First-principles data

scission of surface-bound CHCCHC(C)CHC into surface-bound CCHC(C)CHC and CH on Ru(10-11) was studied in rev-vdW-DF2 (remark: not checked against measurements), where its reaction energy (each species adsorbed separately) equals -1.00 eV.